DFT results

RbFeAs2O7 (No. 2)
functional: r2SCAN+U
electron mass (at 5° from [011]): 38 m_e

Mg4NiAu3 (No. 123)
functional: r²SCAN
mean Bader charge (Mg): 1.60 e
mean Bader charge (Ni): -1.52 e
mean Bader charge (Au): -1.63 e

Cs3WS4 (Pnma)
functional: r2SCAN+rVV10
mean Bader basin volume (Cs): 38.2 Å³
mean Bader basin volume (W): 16.2 Å³
mean Bader basin volume (S): 36.3 Å³

Fe2Rh3Ir3 (Pmmm)
functional: r²SCAN
nearest neighbours (Fe–Ir): 2.67 Å
nearest neighbours (Rh–Rh): 2.67 Å
nearest neighbours (Ir–Ir): 2.68 Å

KNi2Te3 (No. 164)
functional: r2SCAN+rVV10
energy of formation: -0.42 eV/atom

CsAgSiO3 (No. 12)
functional: r2SCAN shifted to the HSE06 gap
onset of direct absorption at 1 per μm: 4.29 eV
calculated onset above band gap: 0.65 eV
onset of direct absorption at 10 per μm: 5.29 eV
direct absorption at 589 nm: 0.00 per μm
efficiency of an ideal solar cell 0.5 μm thick by direct absorption: 0.1 %

HfTa2P (Cmcm)
functional: r²SCAN
states at Fermi level with spin-orbit coupling: 0.41 per eV per atom
cohesive energy with spin-orbit coupling: 6.91 eV/atom

Ni2Ru (No. 12)
functional: r²SCAN
remark: metallic, and in good metals electrons carry most of the heat
bulk over shear modulus: 2.11
longitudinal sound speed: 6.19 km/s
transverse sound speed: 3.34 km/s
mean sound speed: 3.73 km/s
Debye temperature: 490 K
minimum lattice thermal conductivity: 1.4 W/(m K)

InBi5 (No. 65)
functional: r2SCAN+rVV10
interband ε2 (0.5 eV): 142
interband ε2 (0.75 eV): 94
interband ε2 (1 eV): 73
interband ε2 (1.25 eV): 62
interband ε2 (1.5 eV): 45
interband ε2 (2 eV): 24

Au2GeBr6 (C2/c)
functional: r2SCAN+rVV10
nearest neighbours (Ge–Br): 2.28 Å
nearest neighbours (Au–Br): 2.46 Å

YVF5 (C2/c)
functional: r2SCAN+U
energy above hull: 69 meV/atom
density: 3.69 g/cm³

C12H8Cl5NO (P-1)
functional: HSE06
calculated band gap: 4.17 eV

Mg6Rh2Au (No. 164)
functional: r²SCAN
wavelength (dip in reflectance): 500 nm
reflectance (dip in reflectance): 52 %

K2ScCrO4 (P2/m)
functional: r2SCAN+U
field gradient Vzz (Sc): 3.72 ×10²¹ V/m²
field gradient's asymmetry (Sc): 0.19
quadrupole coupling size (Sc): 19.8 MHz
highest NQR line (Sc): 4.23 MHz
field gradient Vzz (Cr): 1.41 ×10²¹ V/m²
field gradient's asymmetry (Cr): 0.28

YRh2Pd3 (No. 65)
functional: r²SCAN
width of hyperbolic range: 0.00 eV
mean interband ε2 from 800 to 2500 nm: 46

Ca2AlF7 (No. 62)
functional: r²SCAN
distance to the next valence band: 0.00 eV

ZnCoCm2O6 (No. 148)
functional: r2SCAN+U shifted to the HSE06 gap
refractive index at long wavelengths: 2.58
electronic permittivity: 6.67
refractive index at 589 nm: 2.84
birefringence at long wavelengths: 0.059
birefringence at 589 nm: 0.071
onset of direct absorption at 1 per μm: 2.76 eV

La4CrOS6 (No. 8)
functional: r²SCAN
electrons per atom (filled shells, O 2p): 4.7
band centre from the valence band top (filled shells, O 2p): -4.63 eV
electrons per atom (filled shells, S 3p): 4.7
band centre from the valence band top (filled shells, S 3p): -3.25 eV

LaCu7Zn5 (No. 44)
functional: r²SCAN
reflectance (450 nm): 59 %
reflectance (550 nm): 63 %
reflectance (633 nm): 73 %
reflectance (650 nm): 74 %

Tl2ScIO8 (No. 65)
functional: HSE06
calculated band gap: 1.67 eV

C20H10F6 (No. 15)
functional: r2SCAN+rVV10 shifted to the HSE06 gap
refractive index at 589 nm (at 54° from a): 1.51
refractive index at 589 nm (along b): 2.04
refractive index at 589 nm (at 25° from c): 2.33

Ba2ZnSi3 (No. 69)
functional: r²SCAN
interband ε2 (3 eV): 12
interband ε2 (5 eV): 8.6

NbV5C3 (No. 12)
functional: r²SCAN
colour CIELAB (L*): 78
colour CIELAB (a*): -2
colour CIELAB (b*): 2
colour CIELAB (C*): 3

Y2InBi (Cmcm)
functional: r2SCAN+rVV10
field gradient Vzz (In): -9.54 ×10²¹ V/m²
field gradient's asymmetry (In): 0.57
quadrupole coupling size (In): 178 MHz
highest NQR line (In): 28.9 MHz
field gradient Vzz (Bi): -9.83 ×10²¹ V/m²
field gradient's asymmetry (Bi): 0.24

C15H17N5O2 (No. 2)
functional: r2SCAN+rVV10
electron mass (along a): 3.9 m_e

Rb2Zn(N3)4 (No. 29)
functional: r²SCAN
nearest neighbours (N–N): 1.15 Å
nearest neighbours (Zn–N): 1.98 Å
nearest neighbours (Rb–N): 3.00 Å

Ca2Ir4ZnGa3 (P-4m2)
functional: r²SCAN
volume: 18.1 Å³/atom

Ba2Cd3In (Cm)
functional: r²SCAN
electrons per atom (filled shells, In 5p): 3.5
band centre from the Fermi level (filled shells, In 5p): -1.43 eV

CoVSe3 (No. 40)
functional: r2SCAN+rVV10
mean electron mass: 3.10 m_e

La2Zn (No. 139)
functional: r²SCAN
colour CIELAB (L*): 85
colour CIELAB (a*): -4
colour CIELAB (b*): 1
colour CIELAB (C*): 4

BaErAgS3 (C2/m)
functional: r²SCAN
field gradient Vzz (Ag): -5.57 ×10²¹ V/m²
field gradient's asymmetry (Ag): 0.33
field gradient Vzz (Ba): -4.82 ×10²¹ V/m²
field gradient's asymmetry (Ba): 0.67
quadrupole coupling size (Ba): 27.5 MHz
highest NQR line (Ba): 14.8 MHz

Pt2Cu5Ga (No. 55)
functional: r²SCAN
permittivity at 633 nm (ε1): -11
permittivity at 633 nm (ε2): 16